HSE06 gives Au on Zr's site in monoclinic ZrO2 (space group P21/c) (charge 0, spin 1/2, about C1 symmetry) (remark: this charge is never the stable one) a total spin-up minus spin-down population of the Au atoms of 0.01 electrons, a total spin-up minus spin-down population of the O atoms of 1.02 electrons and a total spin-up minus spin-down population of the Zr atoms of -0.03 electrons.

DD-PBE0 on HSE06 geometries gives Au incorporated on the Si sublattice (AuSi) in 3C-silicon carbide (space group #216) (3C polytype, charge -1, spin 1, about C3v symmetry) (remark: the ground state is unsure) a total spin-up minus spin-down population of the Au atoms of 0.42 electrons, a total spin-up minus spin-down population of the C atoms of 1.36 electrons and a total spin-up minus spin-down population of the Si atoms of 0.22 electrons.

r2SCAN on HSE06 geometries predicts that the Au-Mn pair (Au_Si–Mn_i) in diamond cubic silicon (space group #227) (charge 0, spin 2, about Cs symmetry) (remark: sensitive to the k-mesh) has a total spin-up minus spin-down population of the Au atoms of -0.09 electrons, a total spin-up minus spin-down population of the Mn atoms of 3.79 electrons and a total spin-up minus spin-down population of the Si atoms of 0.29 electrons.